GW (G0W0 from r2SCAN) gives Cd2BiSbO6 (R-3) a calculated band gap Eg of 2.88 eV.
r²SCAN predicts that Zn6S2SeTe3 (P3m1) has a hole effective mass mh* harmonically averaged over directions of 0.303 m_e.
rVV10 gives C4H6I2N2Zn (Cmcm) (P = 4 GPa) a calculated lowest direct band-gap energy E_dir of 3.195 eV.
WC gives Mg2PbSeTe2 (Cm) (at the lattice parameters of PbCd2SeTe2) an average electron effective mass of 0.64 m_e.
DFT-LDA predicts that TaBa3O6 (C2/m) has a mean atomic volume of 16.6 A^3/atom.
r²SCAN gives Ge6Se5Te (C2/m) (-3% [100] uniaxial strain) a distance from selenium to the furthest atom in its first coordination sphere of 3.268 Å and a mean transverse normal strain of 0.937 %.
DFT-LDA predicts that Fe7Ni (I4/mmm) has a ΔEf of 0.05 eV per atom.
SevenNet-l3i5 (machine-learned potential) predicts that Al6NiIrCu4 (P4mm) (remark: without LO-TO splitting) has a top zone-centre optical mode of 395 cm-1.